First-principles data

Crystal & Case & Theory & Remark & Mean energy of the minority-spin Pb s level in the conduction band (above the valence band edge) [eV] & Bottom of the minority-spin Pb s level in the conduction band (above the valence band edge) [eV] & Top of the minority-spin Pb s level in the conduction band (above the valence band edge) [eV] & Filling of the minority-spin Pb s level in the conduction band [%] & Share on Pb of the minority-spin Pb s level in the conduction band [%] \\
\hline
GaN (space group P63mc) doped with 2.7×10²¹ cm⁻³ Pb (6.25% of the Ga sublattice) & neutral dopants in a periodic supercell, undoped r2SCAN lattice parameters, without SOC & r²SCAN & not checked against measurements; its carriers are neither clearly free nor bound & 2.99 & 2.73 & 3.25 & 0.0 & 31 \\